Computed values

1. GaSr₃O (space group Pm3̄m): SevenNet-l3i5 (machine-learned potential) enthalpy of formation -1.27 eV/atom
2. TlK₂NaBr₄ (space group Cmmm): GGA-PBEsol enthalpy of formation -1.56 eV/atom
3. IrKS₂ (space group R3m): HSE enthalpy of formation -0.88 eV/atom
4. sodalite-type Al₆Ca₄O₁₃: LDA (remark: doubtful: it includes the strain energy of another functional's geometry) enthalpy of formation -3.38 eV/atom
5. ZnCd₄Mg₂Se₇ (space group R3m): GGA-PBEsol enthalpy of formation -0.76 eV/atom
6. Ni₄Pt₂CoFe (space group C222): GGA-PBEsol enthalpy of formation -0.10 eV/atom
7. LiAgB2Te4 (space group I-4): MACE-MPA-0 (machine-learned potential) (remark: doubtful: it relaxed to a cell whose proportions differ from the given one's by over 8%) enthalpy of formation 0.04 eV/atom
8. AuTe₂S (space group Cm): optB88-vdW (remark: doubtful: it includes the strain energy of another functional's geometry) enthalpy of formation 0.07 eV/atom
9. Ru₂W₃NbC₃ (space group P3m1): WC (remark: doubtful: it includes the strain energy of another functional's geometry) enthalpy of formation 0.07 eV/atom
10. ZnMg₂Te₃ (space group P3̄m1): GGA-PBEsol enthalpy of formation -0.57 eV/atom
11. Ni₆GeSi₂ (space group P6̄2m): HSE (remark: doubtful: it relaxed to a cell whose proportions differ from the given one's by over 8%) enthalpy of formation -0.49 eV/atom
12. RuPt2RhAl2 (space group P-4m2): LDA (remark: doubtful: it includes the strain energy of another functional's geometry) enthalpy of formation -0.08 eV/atom
13. Nb₂ZrYGe₂ (space group P4mm): optB86b-vdW enthalpy of formation -0.68 eV/atom
14. SnGe₈C₃ (space group Pmm2): PET-MAD-S 1.6 (machine-learned potential) enthalpy of formation 0.76 eV/atom
15. Zr₂LaBaO₅ (space group P4/mmm): MS1 (remark: doubtful: it includes the strain energy of another functional's geometry) enthalpy of formation -3.14 eV/atom
16. GaTl₃Sr₂P₄ (space group Cm): LDA (remark: doubtful: it includes the strain energy of another functional's geometry) enthalpy of formation -0.45 eV/atom
17. HfCrAs₂ (space group P3̄m1): r2SCAN+rVV10 enthalpy of formation -0.80 eV/atom
18. SnCdAu₂S₄ (space group I4̄2m): r²SCAN enthalpy of formation -0.29 eV/atom
19. V₂TiC₂ (space group Immm): PET-OMAD-S (machine-learned potential) enthalpy of formation -0.72 eV/atom
20. Al₄GeSb₂Te (space group I4̄2m): r²SCAN enthalpy of formation -0.27 eV/atom
21. Cs6AgAuO2 (space group P-6m2): r²SCAN enthalpy of formation -0.77 eV/atom
22. AlAgCu2 (space group P4mm): GGA-PBEsol enthalpy of formation -0.08 eV/atom
23. SnIn₂S₅ (space group P1): GGA-PBEsol enthalpy of formation -0.40 eV/atom
24. TiVSeTe3 (space group P3m1): LDA enthalpy of formation -0.54 eV/atom
25. In5GaN4As2 (space group P1): PET-OMat-S (machine-learned potential) enthalpy of formation 0.02 eV/atom
26. AlYSc₃N₅ (space group I4mm): GGA-PBEsol enthalpy of formation -1.75 eV/atom
27. Li2Tl2STe3 (space group C2): r2SCAN+D4 (remark: doubtful: it includes the strain energy of another functional's geometry) enthalpy of formation -0.60 eV/atom
28. Hf₂Ti (space group Cmmm): GGA-PBEsol enthalpy of formation 0.13 eV/atom
29. Mg2STe (space group I-42d): PET-OMat-S (machine-learned potential) enthalpy of formation -1.13 eV/atom
30. ordered MgHf₀.₅Zr₀.₅Au₂ (space group P4/mmm): HSE (remark: doubtful: it includes the strain energy of another functional's geometry) enthalpy of formation -0.59 eV/atom
31. InGaBAlSb₄ (space group Pm): BLYP enthalpy of formation 0.00 eV/atom
32. Hg₂BeTe₃ (space group Cmc2₁): optB86b-vdW (remark: doubtful: it includes the strain energy of another functional's geometry) enthalpy of formation -0.16 eV/atom